Y2Sc3In2N7 (yttrium scandium indium nitride) in R3m, No. 160, Lu substitutional on Sc (Lu_{Sc}) (site 3 of 3), 1 of 9 replaced by HSE06 hybrid DFT (remark: doubtful: it includes the strain energy of another functional's geometry) => substitution energy 0.30 eV
Al2GeSe in I-42d, No. 122, S substitutional on Se (S_{Se}), 1 of 10 replaced by DFT (PBEsol) => substitution energy -0.30 eV